Computed values

Al3InSe4 (P63mc) by DD-RSH-CAM → theoretical energy gap 2.11 eV